First-principles data

HSE06 ΔSCF on r2SCAN+rVV10 geometries predicts that a C atom (in C3H9Si; bonded to 3 H and Si; one of 3 alike) of the adsorbed product of the step O-H* + SiMe3(NMe2) → O-SiMe3* + HNMe2 on dehydrated a-SiO₂ surface carrying free OH groups (1.4 per nm²) alongside strained, exposed Si atoms (surface concentration Γ = 0.69 nm⁻²) (remark: not checked against measurements; one small patch, and a learned potential made the glass; the surface is metastable, as it has a lower form; the product may have lower forms) has a ΔEB(C 1s) relative to C bound to one Si and 3 H in gaseous (CH3)3SiN(CH3)2 of -0.08 eV.